compound  symmetry  case  method  calculated E_gap [eV]  measured
Co2Ag3Cu  P3m1  (11-20) surface, 6.7 Å film  HSE06 hybrid DFT  0.0  -
FeLaSi3(1 0 0) surface  No. 107  d_slab = 8.3 Å  HISS  0.0  -
NaO  No. 194  -  HSE06 hybrid DFT  3.9  -
NbSc2Si2(1 0 0) surface  No. 127  d_slab = 13.7 Å  optPBE-vdW  0.0  -
BaCu2Al  -  (10-10) film, about 7 Å thick (on the ordered crystal's own axes)  HSE12s  0.0  -
diamond cubic Si  Fd-3m  (311) surface, 6.6 Å film, hydrogen-capped  HISS  2.9  bulk Si (Fd-3m): band gap = 1.1 eV (bulk)
Ag2Sc2C  -  (11-20) surface slab, thickness ≈ 10 Å, indices referred to the ordered cell, Hf substituted for the outermost Sc  HSE06 hybrid DFT  0.0  -
Sn2ZrS5Se  No. 8  isolated sheet, 1L  r2SCAN meta-GGA  0.9  -
Ni2ScSb(10-10) surface  No. 194  d_slab = 7.2 Å  HSE06 hybrid DFT  0.0  -
GaInAsSb  No. 156  -  HSE06 hybrid DFT  0.4  -
MgSO4  No. 216  -  r2SCAN meta-GGA  6.1  -
PbCGe2Si6  No. 8  -  DFT (PBEsol)  0.0  -